DFT results

compound	symmetry	functional	result
Cd4 Cs1 Sb3	P4/mmm	r2SCAN+rVV10	occupation n_5p per Sb atom 4.5; barycentre of the filled part of the Sb 5p band referenced to the Fermi energy -2.34 eV
F5 Mn1	Pnma	r2SCAN+U+rVV10	saturation magnetisation μ_0M_s 0.30 T